First-principles data

Calculations on a neutral Au vacancy in BaAu3Ga2 in P6/mmm (36-atom cell, from the pure elements) with PBEsol yield a defect formation energy of 0.87 eV.
Calculations on a neutral Al-on-Rh antisite (site 4 of 5) in Rh14CuAl in P4/mmm (32-atom cell, from the pure elements) with HSE06 (remark: doubtful: it includes the strain energy of another functional's geometry) yield a defect formation energy of -2.60 eV.
Calculations on a neutral Ba vacancy in Ba2Pt8As in Cm (33-atom cell, from the pure elements) with SevenNet-0 (machine-learned potential) yield a defect formation energy of 4.61 eV.
Calculations on the neutral Cu interstitial (Cuᵢ) in cesium potassium zinc arsenide CsKZn₂As₂ in P3̄m1, No. 164 (24-atom cell, from the pure elements) with BLYP+D3(BJ) (remark: doubtful: it includes the strain energy of another functional's geometry) yield a defect formation energy of 2.38 eV.
Calculations on a neutral Ga vacancy (site 1 of 2) in InGa2Al3Sb6 in Pm (48-atom cell, from the pure elements) with HSE06 (remark: doubtful: it includes the strain energy of another functional's geometry) yield a defect formation energy of 3.37 eV.
Calculations on a neutral vacancy on the N sublattice (V(N)) (site 3 of 6) in tantalum tungsten molybdenum nitride TaW₃Mo₂N₆ in P3m1, No. 156 (48-atom cell, from the pure elements) with HSE06 (remark: doubtful: it includes the strain energy of another functional's geometry) yield a defect formation energy of 0.87 eV.
With r²SCAN, we obtain for a neutral vacancy on the Ge sublattice (V(Ge)) (site 3 of 3) in palladium nickel germanide Pd₂Ni₁₂Ge₇ in P6̄, No. 174 (42-atom cell, from the pure elements) a defect formation energy of 2.39 eV.
With rVV10, we obtain for a neutral Pd vacancy (site 2 of 2) in PtPd3Se8 in C2/m (36-atom cell, from the pure elements) (remark: doubtful: the cell, or its vacuum, may be too small for this result) a defect formation energy of 1.82 eV.
With SevenNet-l3i5 (machine-learned potential), we obtain for the neutral C interstitial (Cᵢ) in indium telluride In₅Te₆ in C2/m, No. 12 (33-atom cell, In-rich) a defect formation energy of 3.02 eV.
With r²SCAN, we obtain for a neutral vacancy on the Cu sublattice (V(Cu)) in francium copper chloride FrCuCl₃ in C2/c, No. 15 (30-atom cell, from the pure elements) a defect formation energy of 3.00 eV.
With HSE06, we obtain for a neutral vacancy on the Te sublattice (V(Te)) (site 2 of 2) in La₈PtAs₃Te₄ in R3̄m, No. 166 (32-atom cell, from the pure elements) (remark: doubtful: it includes the strain energy of another functional's geometry) a defect formation energy of 4.24 eV.
With PET-OMat-S+D3(BJ) (machine-learned potential), we obtain for a neutral vacancy on the Sn sublattice (V(Sn)) in tungsten tin sulfide WSnS₄ in P3̄m1, No. 164 (48-atom cell, from the pure elements) a defect formation energy of 3.38 eV.